DFT results

SSe₄TeZn₆ [P3m1]
functional: DFT-r2SCAN
mh* (harmonic average over directions): 0.329 m_0

CsKTe (cesium potassium telluride) [F4̄3m]
functional: DFT-r2SCAN
remark: doubtful
mh* (harmonic average over directions): 2.275 m_0

KLaRbSbSe₄ [P2/m]
functional: MS-B86bl
remark: doubtful
mh* (harmonic average over directions): 0.767 m_0

Cu₂InAlO₄ (copper indium aluminum oxide) [C2/m]
functional: DFT-PBEsol
remark: doubtful
mh* (harmonic average over directions): 3.113 m_0

HKSe [R3m]
functional: optPBE-vdW
mh* (harmonic average over directions): 0.866 m_0
shear modulus (VRH average): 5.90 GPa
Hill-averaged Young's modulus: 15.51 GPa
elastic stiffness coefficient c11: 24.56 GPa
elastic stiffness coefficient c12: 12.73 GPa

Ca₂LaTaO₆ (calcium lanthanum tantalum oxide) [C2/m]
functional: DFT-PBEsol
mh* (harmonic average over directions): 2.207 m_0
shear modulus (VRH average): 52.27 GPa
Hill-averaged Young's modulus: 139.3 GPa
Poisson's ratio νH in the Hill approximation: 0.333
longitudinal wave velocity of the polycrystalline aggregate: 5.978 km/s

MgSc₂O₄ (magnesium scandium oxide) [Cmce]
functional: DFT-r2SCAN
remark: doubtful
mh* (harmonic average over directions): 2.205 m_0

CaSbAsO6 [P312]
functional: DFT-r2SCAN
mh* (harmonic average over directions): 3.587 m_0

Rb4HClBr2 [P2/m]
functional: SOGGA
remark: doubtful
mh* (harmonic average over directions): 4.003 m_0

Ca₂LaRuO₆ (calcium lanthanum ruthenium oxide) [P1̄]
functional: MS-B86bl
remark: not the ground state
mh* (harmonic average over directions): 3.476 m_0
maximum site-projected spin moment: 2.074 Bohr magnetons

AlInO₇Si₂ [C2]
functional: vdW-DF-cx
remark: doubtful
mh* (harmonic average over directions): 2.277 m_0

SrAg₂S₂ (strontium silver sulfide) [I4₁/amd]
functional: LAK
mh* (harmonic average over directions): 0.572 m_0

Sr2AgP [R-3m]
functional: LAK
remark: doubtful
mh* (harmonic average over directions): 2.548 m_0

Ba₂BiBrCa₂Te₂ [I4/mmm]
functional: DFT (LDA)
mh* (harmonic average over directions): 0.299 m_0

AlGaO₁₂W₂Y₂ [P3̄]
functional: mBEEF
remark: doubtful
mh* (harmonic average over directions): 2.318 m_0

GeO₂SiSr₆ [Imm2]
functional: DFT-r2SCAN
mh* (harmonic average over directions): 0.134 m_0
maximum zone-centre phonon frequency ω_max of the modelled cell: 350.6 cm^-1
formation energy referenced to the Imma phases of Sr₃SiO and Sr₃GeO: 0.026 meV/atom

Cl₄Cs₂O₂Ru [I4/mmm]
functional: DFT (LDA)
mh* (harmonic average over directions): 2.541 m_0

MgPb₃Sn₂Se₆ (magnesium lead tin selenide) [P3m1]
functional: DFT-r2SCAN
remark: doubtful: the gap is so narrow that the bands may be inverted
mh* (harmonic average over directions): 0.132 m_0

K₂PdO₂ (potassium palladium oxide) [Cmc2₁]
functional: DFT-PBEsol
mh* (harmonic average over directions): 2.434 m_0
shear modulus (VRH average): 19.11 GPa
Hill-averaged Young's modulus: 51.74 GPa
Poisson's ratio νH in the Hill approximation: 0.354
longitudinal wave velocity of the polycrystalline aggregate: 4.372 km/s

BaNbO₆Sb [Cm]
functional: HISS
remark: doubtful
mh* (harmonic average over directions): 2.981 m_0

Al₂Cu₂S₂SeTe [P1]
functional: HISS
mh* (harmonic average over directions): 0.493 m_0
maximum zone-centre phonon frequency ω_max of the modelled cell: 435.3 cm^-1
formation energy referenced to the C2 phases of Cu₂Al₂SeS₃ and Cu₂Al₂Te₃Se: 26.31 meV/atom

Al₂As₃BiGa₂ [Fmm2]
functional: HLE16
mh* (harmonic average over directions): 0.105 m_0

Cd₃Mg₂Se₂Te₃ [Imm2]
functional: DFT-PBEsol
mh* (harmonic average over directions): 0.271 m_0
shear modulus (VRH average): 13.49 GPa
Hill-averaged Young's modulus: 36.63 GPa
Poisson's ratio νH in the Hill approximation: 0.357
longitudinal wave velocity of the polycrystalline aggregate: 3.510 km/s

Br₅Fr₂IRb₄ [C2/m]
functional: DFT-PBEsol
remark: doubtful
mh* (harmonic average over directions): 2.172 m_0